| Formula | Space group | System | Functional | Remark | Result |
|---|---|---|---|---|---|
| LaAg4Al2 | - | slab model of the (100) surface, ~10 Å thick, indexed on the ordered crystal's axes, outermost Ag replaced by Au | DFT-PBEsol | - | nearest-neighbor distance averaged over all atoms 2.763 angstrom; distance between the outermost atomic planes 9.380 angstrom; nearest-neighbour separation between a substitutional atom and the host film 2.692 angstrom |
| 15R-zinc monosulfide | #160 | (11-20) surface, 3.8-Å-thick slab | DFT (LDA) | doubtful: it includes the strain energy of another functional's geometry | surface energy 0.52 J/m^2 |